## AuScO₂ (space group P6₃/mmc)
DFT (r2SCAN) results
volume: 14 Å³ per atom

## Rb₃I₂ (space group R3̄m)
rev-vdW-DF2 results
energy of formation: -1.2 eV per atom

## ScTaOs₂ (space group Fm3̄m)
DFT-PBEsol results
density: 15.97 g/cm³
states at Fermi level: 0.11 per eV per atom

## UO₂Br₂ (space group Cmmm)
r²SCAN+rVV10 results
density: 5.73 g/cm³
energy above competing phases: 70 meV/atom
cohesive energy: 5.23 eV/atom

## Li₆NBr₃ (space group Fm3̄m)
r²SCAN+rVV10 results
density: 2.78 g/cm³
energy above competing phases: 60 meV/atom
cohesive energy: 3.08 eV/atom

## Mo₂Al (space group I4/mmm)
DFT (r2SCAN) results
energy of formation: -0.2 eV per atom

## Cs₂SrV₂O₇ (space group R3̄m)
hybrid DFT (HSE06) results
calculated least direct gap: 5.14 eV

## Cr₈Al₃B₆ (space group Cmmm)
DFT (r2SCAN) results
shear modulus: 178.3 GPa
Young's modulus: 414 GPa